First-principles data

According to r²SCAN+rVV10 with HSE06 band edges, the MoS2(0001) [R3m]/MgCN2(01-12) [R-3m] heterojunction has a ΔEv (film relative to the substrate) of 0.723 eV and a ΔEc (film relative to the substrate) of -2.89 eV.
At the r²SCAN+rVV10 with HSE06 band edges level, the CdSe(110) [F-43m]/Ba2OTe(001) [P4/nmm] heterojunction, coincidence cell 2 shows a ΔEv (film relative to the substrate) of -0.0292 eV and a ΔEc (film relative to the substrate) of -1.05 eV.
According to r²SCAN+rVV10 with HSE06 band edges, Fm-3m MgSe(100) on P-3m1 CaMg2Sb2(0001) has a ΔEv (film relative to the substrate) of -1.85 eV and a ΔEc (film relative to the substrate) of -0.489 eV.
According to r²SCAN+rVV10 with HSE06 band edges, the BaSnO3(100) [Pm-3m]/Cu2CdSiTe4(001) [I-42m] heterojunction has a ΔEv (film relative to the substrate) of -1.63 eV and a ΔEc (film relative to the substrate) of -0.183 eV.
At the r²SCAN+rVV10 with HSE06 band edges level, the KO(111) [Cmce]/MoTe2(0001) [P6_3/mmc] heterojunction, coincidence cell 2 shows a ΔEv (film relative to the substrate) of 0.0781 eV and a ΔEc (film relative to the substrate) of 3.11 eV.
At the r²SCAN+rVV10 with HSE06 band edges level, the AlP(110) [F-43m]/NiF2(100) [P4_2/mnm] heterojunction shows a ΔEv (film relative to the substrate) of 2.86 eV and a ΔEc (film relative to the substrate) of -0.867 eV.
At the r²SCAN+rVV10 with HSE06 band edges level, Pnma BaH2(001) on I4/m Ga2Te5(100), fit 2 shows a ΔEv (film relative to the substrate) of 0.660 eV and a ΔEc (film relative to the substrate) of 3.05 eV.
At the r²SCAN+rVV10 with HSE06 band edges level, the KBr(100) [Fm-3m]/Si2N2O(010) [Cmc2_1] heterojunction shows a ΔEv (film relative to the substrate) of -0.347 eV and a ΔEc (film relative to the substrate) of -1.48 eV.